Relaxed structures from a DFT study of N2O adsorbed on Rh(111) precovered with 1.9 acac per nm²

They can include metastable forms and reference structures, such as a clean host or a free molecule. Learned potentials proposed many of the starting structures, and made any amorphous part.

A slab (C15H21N2O7Rh100), relaxed in rev-vdW-DF2 with the first 50 atoms held:
145
Lattice="13.4753 0 0 -6.7377 11.67 0 0 0 25" pbc="T T F"
Rh 0 1.556 6
Rh 2.695 1.556 6
Rh 5.39 1.556 6
Rh 8.085 1.556 6
Rh 10.78 1.556 6
Rh -1.347 3.89 6
Rh 1.348 3.89 6
Rh 4.043 3.89 6
Rh 6.738 3.89 6
Rh 9.433 3.89 6
Rh -2.695 6.224 6
Rh 0 6.224 6
Rh 2.695 6.224 6
Rh 5.39 6.224 6
Rh 8.085 6.224 6
Rh -4.043 8.558 6
Rh -1.347 8.558 6
Rh 1.348 8.558 6
Rh 4.043 8.558 6
Rh 6.738 8.558 6
Rh -5.39 10.892 6
Rh -2.695 10.892 6
Rh 0 10.892 6
Rh 2.695 10.892 6
Rh 5.39 10.892 6
Rh 1.348 0.778 8.2
Rh 4.043 0.778 8.2
Rh 6.738 0.778 8.2
Rh 9.433 0.778 8.2
Rh 12.128 0.778 8.2
Rh 0 3.112 8.2
Rh 2.695 3.112 8.2
Rh 5.39 3.112 8.2
Rh 8.085 3.112 8.2
Rh 10.78 3.112 8.2
Rh -1.347 5.446 8.2
Rh 1.348 5.446 8.2
Rh 4.043 5.446 8.2
Rh 6.738 5.446 8.2
Rh 9.433 5.446 8.2
Rh -2.695 7.78 8.2
Rh 0 7.78 8.2
Rh 2.695 7.78 8.2
Rh 5.39 7.78 8.2
Rh 8.085 7.78 8.2
Rh -4.043 10.114 8.2
Rh -1.347 10.114 8.2
Rh 1.348 10.114 8.2
Rh 4.043 10.114 8.2
Rh 6.738 10.114 8.2
Rh -0.001 4.673 10.341
Rh 2.701 4.675 10.349
Rh 5.395 4.661 10.346
Rh 6.744 6.999 10.346
Rh 4.034 11.666 10.346
Rh 0.015 0.008 10.402
Rh 2.68 0.008 10.385
Rh -1.344 2.332 10.359
Rh 4.04 2.329 10.354
Rh 6.751 2.317 10.367
Rh 9.423 2.335 10.368
Rh 1.357 2.36 10.425
Rh 8.089 4.663 10.353
Rh 10.757 4.665 10.384
Rh -1.345 7.012 10.41
Rh 1.36 7 10.355
Rh 4.072 7.002 10.408
Rh 9.414 7.017 10.412
Rh -5.383 9.344 10.368
Rh -2.696 9.334 10.359
Rh 0.02 9.325 10.374
Rh 2.698 9.327 10.364
Rh 5.382 9.331 10.377
Rh -1.356 11.663 10.355
Rh 1.316 11.663 10.424
Rh 10.787 1.542 12.494
Rh 5.373 1.565 12.513
Rh -1.387 3.873 12.502
Rh 4.045 3.886 12.491
Rh 6.718 3.856 12.54
Rh -2.716 6.223 12.518
Rh -0.065 6.186 12.544
Rh -1.3 8.527 12.535
Rh 6.73 8.576 12.493
Rh 2.708 10.903 12.508
Rh 5.375 10.898 12.516
Rh 8.059 1.537 12.605
Rh -0.036 1.567 12.579
Rh 2.683 1.606 12.641
Rh 1.318 3.958 12.581
Rh 2.732 6.205 12.554
Rh 5.424 6.204 12.59
Rh 8.08 6.271 12.55
Rh 4.065 8.56 12.591
Rh -5.389 10.895 12.577
Rh -2.698 10.93 12.556
Rh -0.027 10.858 12.594
Rh 9.417 3.883 12.696
Rh 1.389 8.537 12.656
Rh -4.032 8.574 12.698
O 0.847 5.397 14.265
O 6.87 5.843 14.273
O -1.051 9.726 14.262
C 7.105 4.494 14.499
C 1.929 6.232 14.505
C -2.315 10.249 14.511
O 0.043 1.681 14.635
O 8.38 1.81 14.616
N 2.3 1.859 14.577
C 8.567 4.214 14.65
C 1.508 7.661 14.634
O 3.726 8.595 14.617
O -5.281 10.566 14.599
C -3.331 9.157 14.659
C 9.102 2.893 14.828
C 2.439 8.734 14.841
C -4.729 9.412 14.869
H 9.142 5.031 15.107
H 0.507 7.808 15.063
H -2.937 8.244 15.127
N 1.252 1.814 15.175
H 10.965 1.85 15.197
H 5.119 3.995 15.204
H 2.502 10.867 15.191
H 5.19 0.44 15.289
H 3.062 4.606 15.34
H 6.891 8.396 15.3
C 6.167 3.867 15.506
C 2.872 5.67 15.544
C 10.377 2.689 15.604
H 6.381 2.795 15.61
H 11.008 3.588 15.615
H 3.817 6.227 15.561
C 2.034 9.962 15.613
H 0.945 10.093 15.638
C -2.279 11.333 15.562
H 3.476 0.131 15.689
C 7.914 8.476 15.702
H 8.352 7.474 15.773
H 6.309 4.36 16.487
H 2.394 5.743 16.539
H -1.963 10.881 16.521
H 10.109 2.426 16.644
H 2.414 9.852 16.645
H 7.835 8.912 16.714

A slab (C15H21N2O7Rh100), relaxed in rev-vdW-DF2 with the first 50 atoms held:
145
Lattice="13.4753 0 0 -6.7377 11.67 0 0 0 25" pbc="T T F"
Rh 0 1.556 6
Rh 2.695 1.556 6
Rh 5.39 1.556 6
Rh 8.085 1.556 6
Rh 10.78 1.556 6
Rh -1.347 3.89 6
Rh 1.348 3.89 6
Rh 4.043 3.89 6
Rh 6.738 3.89 6
Rh 9.433 3.89 6
Rh -2.695 6.224 6
Rh 0 6.224 6
Rh 2.695 6.224 6
Rh 5.39 6.224 6
Rh 8.085 6.224 6
Rh -4.043 8.558 6
Rh -1.347 8.558 6
Rh 1.348 8.558 6
Rh 4.043 8.558 6
Rh 6.738 8.558 6
Rh -5.39 10.892 6
Rh -2.695 10.892 6
Rh 0 10.892 6
Rh 2.695 10.892 6
Rh 5.39 10.892 6
Rh 1.348 0.778 8.2
Rh 4.043 0.778 8.2
Rh 6.738 0.778 8.2
Rh 9.433 0.778 8.2
Rh 12.128 0.778 8.2
Rh 0 3.112 8.2
Rh 2.695 3.112 8.2
Rh 5.39 3.112 8.2
Rh 8.085 3.112 8.2
Rh 10.78 3.112 8.2
Rh -1.347 5.446 8.2
Rh 1.348 5.446 8.2
Rh 4.043 5.446 8.2
Rh 6.738 5.446 8.2
Rh 9.433 5.446 8.2
Rh -2.695 7.78 8.2
Rh 0 7.78 8.2
Rh 2.695 7.78 8.2
Rh 5.39 7.78 8.2
Rh 8.085 7.78 8.2
Rh -4.043 10.114 8.2
Rh -1.347 10.114 8.2
Rh 1.348 10.114 8.2
Rh 4.043 10.114 8.2
Rh 6.738 10.114 8.2
Rh 5.4 0.003 10.345
Rh 2.699 4.673 10.347
Rh -4.04 6.997 10.341
Rh -2.695 9.333 10.344
Rh -5.388 9.353 10.343
Rh 13.47 0.005 10.389
Rh -1.338 2.321 10.366
Rh 1.362 2.322 10.383
Rh 4.052 2.344 10.354
Rh 6.743 2.342 10.372
Rh 9.422 2.309 10.365
Rh 0.001 4.678 10.375
Rh 5.416 4.692 10.438
Rh 8.085 4.662 10.355
Rh 10.778 4.653 10.35
Rh -1.361 6.973 10.396
Rh 1.335 7 10.368
Rh 4.053 7.022 10.388
Rh 6.756 7.006 10.396
Rh -0.002 9.326 10.35
Rh 2.693 9.309 10.409
Rh 5.392 9.338 10.362
Rh -4.016 11.666 10.404
Rh 1.354 11.651 10.437
Rh 4.046 11.652 10.373
Rh 5.357 1.592 12.497
Rh 10.795 1.579 12.505
Rh -1.351 3.872 12.501
Rh 1.344 3.915 12.515
Rh 4.025 3.9 12.523
Rh 9.449 3.867 12.546
Rh 2.667 6.18 12.506
Rh 8.1 6.276 12.529
Rh -4.06 8.594 12.492
Rh -1.398 8.552 12.53
Rh -5.368 10.889 12.502
Rh -0.029 10.946 12.538
Rh -0.002 1.565 12.602
Rh 2.695 1.589 12.624
Rh 8.11 1.552 12.581
Rh -2.742 6.221 12.578
Rh -0.056 6.201 12.587
Rh 5.379 6.245 12.598
Rh 3.949 8.518 12.605
Rh 6.772 8.587 12.568
Rh -2.673 10.901 12.595
Rh 2.669 10.863 12.556
Rh 6.745 3.901 12.705
Rh 1.267 8.525 12.66
Rh 5.415 10.905 12.675
O 9.261 5.895 14.265
O 5.019 7.638 14.311
O 3.381 9.953 14.33
O -1.214 10.569 14.262
C 9.081 4.537 14.499
C -1.046 9.211 14.492
N 2.436 1.569 14.596
O 7.899 1.806 14.603
O 0.082 6.467 14.617
C 6.061 8.498 14.555
C 0.399 8.852 14.644
C 5.787 9.952 14.646
O 0.171 1.668 14.654
C 7.628 4.197 14.659
C 4.511 10.617 14.665
C 7.142 2.858 14.833
C 0.842 7.506 14.868
H 7.02 4.98 15.132
H 1.028 9.644 15.072
H 6.587 10.509 15.143
H 10.156 0.719 15.179
N 1.397 1.604 15.209
H 5.324 1.738 15.189
H -2.379 4.241 15.231
H -3.066 8.937 15.193
H 2.622 6.359 15.26
H 7.429 6.995 15.32
C 11.018 0.143 15.549
C 10.062 3.99 15.512
H -1.976 7.555 15.532
C -2.042 8.65 15.482
H 11.908 0.781 15.612
C 5.875 2.597 15.607
H 9.964 2.902 15.603
H 5.214 3.473 15.633
C 7.052 7.989 15.581
C 2.082 7.228 15.671
H 2.754 8.092 15.712
H 7.913 8.668 15.66
H 9.852 4.45 16.497
H -1.833 9.074 16.482
H 6.156 2.325 16.64
H 6.551 7.939 16.565
H 4.025 11.449 16.562
H 1.762 6.958 16.694

A slab (C15H21N2O7Rh100), relaxed in rev-vdW-DF2 with the first 50 atoms held:
145
Lattice="13.4753 0 0 -6.7377 11.67 0 0 0 25" pbc="T T F"
Rh 0 1.556 6
Rh 2.695 1.556 6
Rh 5.39 1.556 6
Rh 8.085 1.556 6
Rh 10.78 1.556 6
Rh -1.347 3.89 6
Rh 1.348 3.89 6
Rh 4.043 3.89 6
Rh 6.738 3.89 6
Rh 9.433 3.89 6
Rh -2.695 6.224 6
Rh 0 6.224 6
Rh 2.695 6.224 6
Rh 5.39 6.224 6
Rh 8.085 6.224 6
Rh -4.043 8.558 6
Rh -1.347 8.558 6
Rh 1.348 8.558 6
Rh 4.043 8.558 6
Rh 6.738 8.558 6
Rh -5.39 10.892 6
Rh -2.695 10.892 6
Rh 0 10.892 6
Rh 2.695 10.892 6
Rh 5.39 10.892 6
Rh 1.348 0.778 8.2
Rh 4.043 0.778 8.2
Rh 6.738 0.778 8.2
Rh 9.433 0.778 8.2
Rh 12.128 0.778 8.2
Rh 0 3.112 8.2
Rh 2.695 3.112 8.2
Rh 5.39 3.112 8.2
Rh 8.085 3.112 8.2
Rh 10.78 3.112 8.2
Rh -1.347 5.446 8.2
Rh 1.348 5.446 8.2
Rh 4.043 5.446 8.2
Rh 6.738 5.446 8.2
Rh 9.433 5.446 8.2
Rh -2.695 7.78 8.2
Rh 0 7.78 8.2
Rh 2.695 7.78 8.2
Rh 5.39 7.78 8.2
Rh 8.085 7.78 8.2
Rh -4.043 10.114 8.2
Rh -1.347 10.114 8.2
Rh 1.348 10.114 8.2
Rh 4.043 10.114 8.2
Rh 6.738 10.114 8.2
Rh 8.079 0.004 10.347
Rh 10.778 0.003 10.346
Rh -0.004 4.678 10.344
Rh 2.697 4.668 10.345
Rh 5.39 4.664 10.339
Rh -5.383 9.344 10.345
Rh 0.003 0.014 10.368
Rh 2.708 0.009 10.39
Rh 4.032 2.326 10.36
Rh 6.726 2.342 10.399
Rh 12.124 2.336 10.357
Rh 1.351 2.354 10.429
Rh 9.402 2.351 10.436
Rh 8.089 4.67 10.356
Rh 10.771 4.672 10.372
Rh -4.018 6.997 10.366
Rh -1.338 7.024 10.443
Rh 1.355 7.006 10.352
Rh 4.073 7.005 10.4
Rh 6.747 7.001 10.351
Rh -2.683 9.347 10.382
Rh 0.016 9.337 10.417
Rh 2.7 9.325 10.37
Rh 5.378 9.328 10.378
Rh -1.35 11.668 10.359
Rh 10.777 1.543 12.518
Rh -1.38 3.858 12.489
Rh 4.019 3.865 12.491
Rh 6.678 3.872 12.525
Rh -0.05 6.188 12.542
Rh 2.717 6.197 12.53
Rh -4.083 8.564 12.511
Rh 6.75 8.574 12.505
Rh -5.405 10.867 12.511
Rh 0.08 10.876 12.517
Rh 2.743 10.901 12.503
Rh 5.392 10.889 12.522
Rh -0.049 1.54 12.579
Rh 8.078 1.53 12.591
Rh 2.634 1.587 12.642
Rh 5.352 1.551 12.584
Rh 1.312 3.942 12.581
Rh 5.408 6.185 12.576
Rh -2.718 6.254 12.585
Rh 8.084 6.258 12.563
Rh 4.08 8.534 12.589
Rh -1.312 8.593 12.589
Rh 9.413 3.901 12.703
Rh 1.395 8.528 12.678
Rh -2.723 10.902 12.672
O 7.03 0.352 14.291
O 6.41 5.046 14.26
O 0.871 5.324 14.255
C 7.672 5.572 14.508
C 1.963 6.152 14.488
O -1.159 9.314 14.525
C 5.784 0.837 14.572
O -0.005 1.608 14.638
N 2.25 1.774 14.6
O -2.854 5.944 14.604
C 1.539 7.578 14.641
O 3.755 8.524 14.61
C 8.702 4.491 14.658
C -2.182 10.139 14.729
C -2.096 11.577 14.669
C 10.103 4.755 14.831
C 2.469 8.649 14.857
H -3.619 8.569 15.012
H 3.781 0.404 15.124
H 8.338 3.568 15.129
H 0.537 7.718 15.07
N 1.199 1.719 15.198
H -1.481 3.766 15.188
H 3.214 4.54 15.192
H 6.464 2.759 15.307
H 6.947 7.468 15.268
H 2.548 10.759 15.28
C 2.948 5.57 15.477
H 3.858 6.18 15.531
C -3.344 9.531 15.478
H -4.22 10.193 15.514
C 5.764 1.964 15.582
H 10.561 2.778 15.618
C 10.972 3.796 15.601
C 7.635 6.659 15.559
H 4.756 2.395 15.662
H 8.636 7.069 15.73
C 2.072 9.846 15.674
H 0.985 9.981 15.702
H 2.474 5.535 16.476
H 7.266 6.218 16.505
H -3.017 9.305 16.51
H 6.052 1.56 16.571
H 11.057 4.168 16.638
H 2.454 9.693 16.699

A slab (C15H21N2O7Rh100), relaxed in rev-vdW-DF2 with the first 50 atoms held:
145
Lattice="13.4753 0 0 -6.7377 11.67 0 0 0 25" pbc="T T F"
Rh 0 1.556 6
Rh 2.695 1.556 6
Rh 5.39 1.556 6
Rh 8.085 1.556 6
Rh 10.78 1.556 6
Rh -1.347 3.89 6
Rh 1.348 3.89 6
Rh 4.043 3.89 6
Rh 6.738 3.89 6
Rh 9.433 3.89 6
Rh -2.695 6.224 6
Rh 0 6.224 6
Rh 2.695 6.224 6
Rh 5.39 6.224 6
Rh 8.085 6.224 6
Rh -4.043 8.558 6
Rh -1.347 8.558 6
Rh 1.348 8.558 6
Rh 4.043 8.558 6
Rh 6.738 8.558 6
Rh -5.39 10.892 6
Rh -2.695 10.892 6
Rh 0 10.892 6
Rh 2.695 10.892 6
Rh 5.39 10.892 6
Rh 1.348 0.778 8.2
Rh 4.043 0.778 8.2
Rh 6.738 0.778 8.2
Rh 9.433 0.778 8.2
Rh 12.128 0.778 8.2
Rh 0 3.112 8.2
Rh 2.695 3.112 8.2
Rh 5.39 3.112 8.2
Rh 8.085 3.112 8.2
Rh 10.78 3.112 8.2
Rh -1.347 5.446 8.2
Rh 1.348 5.446 8.2
Rh 4.043 5.446 8.2
Rh 6.738 5.446 8.2
Rh 9.433 5.446 8.2
Rh -2.695 7.78 8.2
Rh 0 7.78 8.2
Rh 2.695 7.78 8.2
Rh 5.39 7.78 8.2
Rh 8.085 7.78 8.2
Rh -4.043 10.114 8.2
Rh -1.347 10.114 8.2
Rh 1.348 10.114 8.2
Rh 4.043 10.114 8.2
Rh 6.738 10.114 8.2
Rh 2.7 0 10.348
Rh 2.707 4.66 10.348
Rh 8.078 9.343 10.348
Rh 4.035 11.665 10.344
Rh 5.388 0.001 10.369
Rh 13.459 0.001 10.372
Rh 1.347 2.332 10.368
Rh 4.07 2.323 10.384
Rh 6.742 2.34 10.359
Rh 9.432 2.326 10.363
Rh 12.127 2.329 10.372
Rh -0.002 4.675 10.369
Rh 5.405 4.682 10.416
Rh 8.085 4.687 10.376
Rh 10.76 4.653 10.401
Rh -4.032 7.001 10.357
Rh -1.344 6.998 10.388
Rh 1.344 7 10.362
Rh 4.051 6.997 10.366
Rh 6.733 7.01 10.35
Rh -2.711 9.318 10.413
Rh -0.017 9.343 10.4
Rh 2.699 9.324 10.385
Rh 5.365 9.329 10.374
Rh 1.332 11.654 10.371
Rh 2.705 1.567 12.521
Rh -1.338 3.867 12.506
Rh 1.367 3.89 12.513
Rh 4.043 3.888 12.523
Rh 6.743 3.953 12.54
Rh 2.686 6.197 12.499
Rh 8.138 6.242 12.514
Rh 1.365 8.551 12.505
Rh 6.729 8.606 12.524
Rh -5.371 10.914 12.506
Rh -2.733 10.897 12.516
Rh 2.683 10.889 12.513
Rh 8.105 1.54 12.556
Rh 10.804 1.542 12.574
Rh 0.05 1.578 12.604
Rh 9.419 3.864 12.578
Rh -2.673 6.212 12.562
Rh 0.022 6.206 12.645
Rh -4.071 8.567 12.595
Rh -1.356 8.558 12.582
Rh 4.037 8.559 12.604
Rh 0.008 10.903 12.577
Rh 5.4 10.908 12.569
Rh 5.395 1.563 12.71
Rh 5.389 6.245 12.7
N 11.419 0.317 14.191
O 8.422 7.488 14.234
O 7.921 3.601 14.266
C 7.717 2.249 14.507
C 7.139 7.963 14.478
C 6.26 1.936 14.649
O -2.608 5.866 14.638
C 6.187 6.823 14.635
O 4.149 8.126 14.617
O -0.19 11.224 14.583
O -0.176 1.443 14.656
O -1.29 8.409 14.676
C 5.768 0.598 14.802
C -0.24 6.242 14.798
C 4.773 6.976 14.815
C -0.258 7.703 14.936
N 12.22 0.789 15.038
H 5.665 2.734 15.116
C -1.48 5.521 15.093
H 6.64 5.917 15.063
H 3.021 5.765 15.186
H -5.697 9.897 15.202
H -2.741 11.099 15.19
H 0.639 5.784 15.267
H 9.682 2.003 15.363
H 1.87 7.934 15.381
C 7.087 9.088 15.487
H 0.88 9.44 15.481
C 4.514 0.317 15.593
H 8.606 0.596 15.589
H 3.825 1.172 15.6
C 8.649 1.693 15.561
C 4.014 5.952 15.627
H 6.071 9.494 15.566
H -0.689 3.63 15.733
H 4.556 4.998 15.688
C 0.893 8.358 15.657
C -1.421 4.384 16.072
H 11.068 3.917 16.169
H 8.343 2.088 16.548
H 7.4 8.698 16.474
H 4.808 0.077 16.631
H 3.869 6.351 16.646
H 0.747 8.18 16.739
H -1.079 4.75 17.054

A slab (C15H21N2O7Rh100), relaxed in rev-vdW-DF2 with the first 50 atoms held:
145
Lattice="13.4753 0 0 -6.7377 11.67 0 0 0 25" pbc="T T F"
Rh 0 1.556 6
Rh 2.695 1.556 6
Rh 5.39 1.556 6
Rh 8.085 1.556 6
Rh 10.78 1.556 6
Rh -1.347 3.89 6
Rh 1.348 3.89 6
Rh 4.043 3.89 6
Rh 6.738 3.89 6
Rh 9.433 3.89 6
Rh -2.695 6.224 6
Rh 0 6.224 6
Rh 2.695 6.224 6
Rh 5.39 6.224 6
Rh 8.085 6.224 6
Rh -4.043 8.558 6
Rh -1.347 8.558 6
Rh 1.348 8.558 6
Rh 4.043 8.558 6
Rh 6.738 8.558 6
Rh -5.39 10.892 6
Rh -2.695 10.892 6
Rh 0 10.892 6
Rh 2.695 10.892 6
Rh 5.39 10.892 6
Rh 1.348 0.778 8.2
Rh 4.043 0.778 8.2
Rh 6.738 0.778 8.2
Rh 9.433 0.778 8.2
Rh 12.128 0.778 8.2
Rh 0 3.112 8.2
Rh 2.695 3.112 8.2
Rh 5.39 3.112 8.2
Rh 8.085 3.112 8.2
Rh 10.78 3.112 8.2
Rh -1.347 5.446 8.2
Rh 1.348 5.446 8.2
Rh 4.043 5.446 8.2
Rh 6.738 5.446 8.2
Rh 9.433 5.446 8.2
Rh -2.695 7.78 8.2
Rh 0 7.78 8.2
Rh 2.695 7.78 8.2
Rh 5.39 7.78 8.2
Rh 8.085 7.78 8.2
Rh -4.043 10.114 8.2
Rh -1.347 10.114 8.2
Rh 1.348 10.114 8.2
Rh 4.043 10.114 8.2
Rh 6.738 10.114 8.2
Rh 0.001 4.667 10.348
Rh 1.356 6.998 10.349
Rh 6.744 6.997 10.349
Rh -5.385 9.335 10.348
Rh 2.696 9.336 10.345
Rh 0.026 0.005 10.411
Rh 2.699 0.001 10.351
Rh 5.372 0.004 10.412
Rh 10.791 0 10.359
Rh 1.336 2.329 10.379
Rh 4.045 2.342 10.367
Rh 6.729 2.314 10.37
Rh 9.455 2.321 10.382
Rh 12.127 2.325 10.367
Rh -2.696 4.679 10.381
Rh 2.721 4.658 10.383
Rh 5.394 4.668 10.359
Rh 8.084 4.653 10.353
Rh -1.358 7.004 10.368
Rh 4.062 7.026 10.427
Rh 9.424 6.971 10.408
Rh -2.696 9.329 10.352
Rh -0.026 9.324 10.384
Rh 5.398 9.347 10.355
Rh 1.356 11.653 10.385
Rh 2.681 1.592 12.498
Rh 8.093 1.557 12.516
Rh -1.34 3.909 12.506
Rh 1.345 3.914 12.519
Rh 6.757 3.876 12.55
Rh 9.433 3.876 12.511
Rh 0.022 6.212 12.502
Rh 2.685 6.228 12.522
Rh -4.056 8.548 12.53
Rh 1.319 8.533 12.509
Rh 6.739 8.587 12.491
Rh -0.011 10.887 12.52
Rh 0.007 1.569 12.594
Rh 5.405 1.568 12.604
Rh -2.715 6.21 12.6
Rh 8.049 6.216 12.591
Rh 5.389 6.315 12.558
Rh 4.007 8.596 12.608
Rh -5.361 10.886 12.596
Rh -2.702 10.948 12.552
Rh 2.626 10.864 12.552
Rh 5.411 10.886 12.556
Rh 10.778 1.555 12.702
Rh 4.052 3.913 12.703
Rh -1.354 8.551 12.695
O 6.609 5.924 14.27
O 3.544 10.046 14.266
O -3.914 10.529 14.285
C 6.389 4.569 14.496
C -3.677 9.177 14.496
C 4.623 10.891 14.506
O -0.353 1.619 14.614
O 5.091 1.876 14.607
C 4.929 4.286 14.646
O -2.401 6.489 14.613
C -2.217 8.898 14.646
C 10.916 0.643 14.654
C 11.829 1.735 14.838
C 4.376 2.97 14.804
C -1.682 7.578 14.819
H 9.926 0.757 15.117
H 4.356 5.109 15.095
H -1.643 9.719 15.096
H 2.512 1.936 15.197
H -1.665 3.876 15.182
H 0.167 6.533 15.205
H 7.809 8.712 15.203
H 8.377 4.243 15.258
H 5.776 9.282 15.337
C 7.34 3.977 15.514
H 9.021 7.434 15.498
C -4.622 8.518 15.477
C 5.571 10.342 15.545
C 3.095 2.789 15.582
H 7.234 2.885 15.554
C 11.414 2.949 15.631
H 2.465 3.689 15.552
C -0.414 7.378 15.612
H 0.215 8.278 15.622
H 6.511 10.909 15.565
H 10.323 3.031 15.718
H 7.11 4.397 16.512
H -4.447 8.923 16.492
H 5.094 10.41 16.541
H 3.355 2.576 16.635
H -1.624 2.859 16.641
H -0.693 7.123 16.65
O 1.893 0.032 17.192
N -2.564 11.256 17.166
N -3.678 11.473 17.177

A slab (C15H21N2O7Rh100), relaxed in rev-vdW-DF2 with the first 50 atoms held:
145
Lattice="13.4753 0 0 -6.7377 11.67 0 0 0 27.5" pbc="T T F"
Rh 0 1.556 6
Rh 2.695 1.556 6
Rh 5.39 1.556 6
Rh 8.085 1.556 6
Rh 10.78 1.556 6
Rh -1.347 3.89 6
Rh 1.348 3.89 6
Rh 4.043 3.89 6
Rh 6.738 3.89 6
Rh 9.433 3.89 6
Rh -2.695 6.224 6
Rh 0 6.224 6
Rh 2.695 6.224 6
Rh 5.39 6.224 6
Rh 8.085 6.224 6
Rh -4.043 8.558 6
Rh -1.347 8.558 6
Rh 1.348 8.558 6
Rh 4.043 8.558 6
Rh 6.738 8.558 6
Rh -5.39 10.892 6
Rh -2.695 10.892 6
Rh 0 10.892 6
Rh 2.695 10.892 6
Rh 5.39 10.892 6
Rh 1.348 0.778 8.2
Rh 4.043 0.778 8.2
Rh 6.738 0.778 8.2
Rh 9.433 0.778 8.2
Rh 12.128 0.778 8.2
Rh 0 3.112 8.2
Rh 2.695 3.112 8.2
Rh 5.39 3.112 8.2
Rh 8.085 3.112 8.2
Rh 10.78 3.112 8.2
Rh -1.347 5.446 8.2
Rh 1.348 5.446 8.2
Rh 4.043 5.446 8.2
Rh 6.738 5.446 8.2
Rh 9.433 5.446 8.2
Rh -2.695 7.78 8.2
Rh 0 7.78 8.2
Rh 2.695 7.78 8.2
Rh 5.39 7.78 8.2
Rh 8.085 7.78 8.2
Rh -4.043 10.114 8.2
Rh -1.347 10.114 8.2
Rh 1.348 10.114 8.2
Rh 4.043 10.114 8.2
Rh 6.738 10.114 8.2
Rh 2.699 0.002 10.349
Rh 0.002 4.669 10.349
Rh 1.356 6.998 10.35
Rh 6.743 6.999 10.349
Rh -5.385 9.334 10.349
Rh 2.695 9.335 10.345
Rh 0.027 0.005 10.411
Rh 5.375 0.003 10.408
Rh 10.792 0.001 10.359
Rh 1.335 2.331 10.379
Rh 4.046 2.343 10.366
Rh 6.731 2.315 10.368
Rh 9.456 2.322 10.382
Rh 12.126 2.326 10.367
Rh -2.697 4.681 10.382
Rh 2.722 4.659 10.384
Rh 5.394 4.668 10.36
Rh 8.084 4.653 10.355
Rh -1.359 7.006 10.368
Rh 4.062 7.025 10.429
Rh 9.422 6.971 10.41
Rh -2.697 9.328 10.353
Rh -0.026 9.324 10.383
Rh 5.397 9.347 10.355
Rh 1.358 11.654 10.385
Rh 2.681 1.592 12.495
Rh 8.096 1.558 12.515
Rh -1.339 3.91 12.505
Rh 1.348 3.913 12.52
Rh 9.433 3.877 12.512
Rh 0.022 6.212 12.503
Rh 2.687 6.225 12.524
Rh 1.318 8.531 12.51
Rh -4.058 8.55 12.538
Rh 6.739 8.587 12.493
Rh -0.01 10.885 12.519
Rh 2.628 10.863 12.548
Rh -2.702 10.95 12.545
Rh 0.007 1.569 12.594
Rh 5.411 1.564 12.594
Rh 6.758 3.875 12.552
Rh -2.714 6.213 12.603
Rh 8.048 6.22 12.592
Rh 5.388 6.31 12.559
Rh 4.007 8.593 12.607
Rh -5.36 10.89 12.596
Rh 5.41 10.885 12.557
Rh 10.78 1.555 12.704
Rh 4.054 3.905 12.704
Rh -1.356 8.554 12.698
O 6.577 5.912 14.279
O 3.541 10.044 14.268
O -3.907 10.555 14.279
C 6.374 4.556 14.503
C -3.677 9.204 14.499
C 4.619 10.89 14.505
O -0.358 1.616 14.614
O 5.148 1.844 14.609
O -2.407 6.51 14.616
C -2.217 8.918 14.645
C 10.911 0.641 14.653
C 4.917 4.244 14.656
C 11.822 1.737 14.83
C 4.403 2.913 14.821
C -1.684 7.597 14.82
H 9.92 0.756 15.113
H 4.33 5.052 15.113
H -1.639 9.738 15.093
H 2.577 1.811 15.178
H -1.662 3.878 15.169
H 0.15 6.535 15.229
H 7.814 8.716 15.205
H 8.368 4.271 15.264
H 5.772 9.282 15.341
H 7.259 2.882 15.547
C 7.338 3.977 15.516
C -4.615 8.572 15.502
C 5.568 10.342 15.546
C 3.125 2.676 15.588
C 11.406 2.955 15.616
H 2.467 3.555 15.58
C -0.419 7.396 15.617
H 9.059 7.496 15.588
H 0.222 8.288 15.608
H 6.508 10.91 15.561
H 10.315 3.046 15.689
H 7.096 4.381 16.518
H -4.461 9.05 16.488
H 5.09 10.413 16.542
H 3.388 2.431 16.632
H -1.647 2.867 16.632
H -0.702 7.171 16.661
O -2.037 10.024 18.114
N -2.24 11.175 18.338
N 4.309 0.603 18.554
